Computed values

DFT-r2SCAN gives Ni4SnSi3 (Pmm2, #25) (remark: doubtful: the k-mesh, or the interpolation on it, may be too coarse) a lattice parameter a of 3.338 Å and a cell length b of 6.270 Å. DFT-PBEsol predicts that the Fe2PtNi (110) surface (Pmmm, #47) (6.4 Å thick film) has an average DOS within approximately ±0.2 eV of the Fermi level of 0.899 states/eV per atom, a spin polarization near EF of -60.52 % and a largest single-site spin moment (m_max) of 2.857 μ_B. DFT-PBE predicts that a neutral P vacancy defect (VP) (site 1 of 3) in In6NP5 (P2, #3) (24-atom supercell) has a mean radial shift ⟨Δr⟩ of the defect's first neighbours (negative if inward) of -0.124 Å and a largest displacement of a host atom of 0.267 Å. DFT (LDA) predicts that a neutral Ge vacancy defect (VGe) in GeSi2O6 (C2, #5) (36-site supercell, all Δμ = 0 relative to the elemental phases) (remark: doubtful: it includes the strain energy of another functional's geometry) has a formation energy of 13.06 eV. PET-OMat-S (machine-learned potential) gives a neutral Zn vacancy defect (VZn) in MoSi2-type Ti2Zn (Zn-rich environment, 27 atoms per supercell) a formation energy of 1.70 eV. PET-OMAD-S (machine-learned potential) predicts that GaAlN2 (Cm, #8) has an average volume per atom of 10.9 Å3/atom. DFT-r2SCAN predicts that a film, in (001) orientation, of GeO2 (~11 Å thick) has a CBM depth below vacuum of 5.94 eV. DFT-PBEsol predicts that Au at the Mg position (AuMg) (site 1 of 2) in Mg2SnSiO6 (R3, #146) (1 of 8 replaced) has a lattice parameter a of 5.072 Å, a c-axis lattice parameter of 13.78 Å, an average of the 6 shortest interatomic distances from the doping site of 2.277 Å and a change in average atomic volume of 2.157 %.